Calculated properties

ordered Cs0.5Rb0.5O in Imm2, v_Rb^0 defect, 32-site supercell by RPBE (remark: doubtful) → net magnetic moment of the simulation cell (spin only) 0.904 μB
NaMnSb in P4/nmm, Fe_Mn defect, substituted fraction x = 1/8 by vdW-DF2 → net magnetic moment of the simulation cell (spin only) 1 μB, largest atomic spin magnetic moment 3.806 μB
CuInF4 in C2/m, Sn_In defect, substituted fraction x = 1/5 by DFT-PBEsol (remark: doubtful) → net magnetic moment of the simulation cell (spin only) 1 μB, largest atomic spin magnetic moment 0.221 μB
ordered Ge1.5Si1.5N4 in Pm, Al_Ge defect (site 3 of 3), Al doping level: 16.7% by DFT-PBE (remark: doubtful: the moment doesn't fit the electron count, so bands are partly filled on this k-mesh) → net magnetic moment of the simulation cell (spin only) 0.749 μB, largest atomic spin magnetic moment 0.160 μB
Mg2VBr6 in P-31m, Zn_Mg defect, substituted fraction x = 1/6 by DFT-PBEsol → net magnetic moment of the simulation cell (spin only) 9.001 μB, largest atomic spin magnetic moment 2.576 μB
Y3Sc2InN6 in P2/m, v_Y^0 defect (site 1 of 2), 24-site supercell by DFT-PBEsol (remark: doubtful) → net magnetic moment of the simulation cell (spin only) 0.454 μB, largest atomic spin magnetic moment 0.216 μB
Cu2AlGaO4 in P-3m1, Hg_Cu defect, substituted fraction x = 1/8 by DFT (r2SCAN) → net magnetic moment of the simulation cell (spin only) 0.978 μB, largest atomic spin magnetic moment 0.155 μB
ordered SnS1.5Se0.5 in Ima2, P_Se defect, substituted fraction x = 1/4 by PBE+D3 (remark: doubtful) → net magnetic moment of the simulation cell (spin only) 0.333 μB, largest atomic spin magnetic moment 0.145 μB
ordered W0.75Mo0.25Se2 in P-6m2, Cu_i^0 defect, 36-site supercell by vdW-DF-cx (remark: doubtful) → net magnetic moment of the simulation cell (spin only) 0.219 μB, largest atomic spin magnetic moment 0.021 μB
Ge7Si in P3m1, P substituting for Si, 1 in 4 by DFT-PBE (remark: doubtful) → net magnetic moment of the simulation cell (spin only) 0.420 μB, largest atomic spin magnetic moment 0.027 μB
InYAl2N4 in P-42m, v_Y^0 defect, 32-site supercell by DFT-PBEsol → net magnetic moment of the simulation cell (spin only) 3.001 μB, largest atomic spin magnetic moment 0.427 μB
KMgSb in P6_3mc, Ge_Sb defect, substituted fraction x = 1/8 by DFT-PBEsol (remark: doubtful: the moment doesn't fit the electron count, so bands are partly filled on this k-mesh) → net magnetic moment of the simulation cell (spin only) 0.557 μB, largest atomic spin magnetic moment 0.128 μB
ScGaAl2N4 in Pm, neutral N vacancy (next to 1 Al, 1 Ga and 2 Sc), 32-atom cell by SCAN → net magnetic moment of the simulation cell (spin only) 1 μB, largest atomic spin magnetic moment 0.156 μB
Sc3In2AlN6 in P3m1, neutral N vacancy (site 4 of 6), 36-atom cell by vdW-DF-cx (remark: doubtful: the moment doesn't fit the electron count, so bands are partly filled on this k-mesh) → net magnetic moment of the simulation cell (spin only) 0.871 μB, largest atomic spin magnetic moment 0.171 μB
MoO3, P substituting for O (site 1 of 3) in a sheet, 4.17% P by DFT-PBEsol → net magnetic moment of the simulation cell (spin only) 1 μB, largest atomic spin magnetic moment 0.280 μB
GaSc3O6 in R-3, Pb substituting for Sc (site 1 of 2), 1 in 12 by DFT-PBE → net magnetic moment of the simulation cell (spin only) 1 μB, largest atomic spin magnetic moment 0.155 μB
ordered Ge0.25Si0.75O2 in Cmmm, P_O defect (site 1 of 3), substituted fraction x = 1/16 by DFT-PBEsol → net magnetic moment of the simulation cell (spin only) 1 μB, largest atomic spin magnetic moment 0.339 μB
Sn2GeSi3N8 in Pm, H_i^0 defect, 28-site supercell by DFT-PBE → net magnetic moment of the simulation cell (spin only) 0.958 μB, largest atomic spin magnetic moment 0.136 μB
tetragonal platinum(II) oxide, Au_Pt defect, substituted fraction x = 1/16 by DFT-PBEsol (remark: doubtful) → net magnetic moment of the simulation cell (spin only) 0.197 μB, largest atomic spin magnetic moment 0.057 μB
ordered In0.75Ga0.25As in R3m, Hg_In defect (site 3 of 3), substituted fraction x = 1/12 by DFT-PBE (remark: doubtful) → net magnetic moment of the simulation cell (spin only) 0.298 μB, largest atomic spin magnetic moment 0.023 μB
germanium nitride in I-43d, v_N^0 defect, 28-site supercell by mBJ → net magnetic moment of the simulation cell (spin only) 1 μB, largest atomic spin magnetic moment 0.140 μB
sodium yttrium fluoride in R-3m, O_F defect (10-fold site), O doping level: 25% by DFT (r2SCAN) → net magnetic moment of the simulation cell (spin only) 1 μB, largest atomic spin magnetic moment 0.510 μB
CsO3Cl in P2_1/m, Se_Cl defect, Se doping level: 25% by AM05 → net magnetic moment of the simulation cell (spin only) 1 μB, largest atomic spin magnetic moment 0.247 μB
lead iodide, Bi_Pb defect in a sheet, substituted fraction x = 1/12 by DFT (r2SCAN) → net magnetic moment of the simulation cell (spin only) 1 μB, largest atomic spin magnetic moment 0.396 μB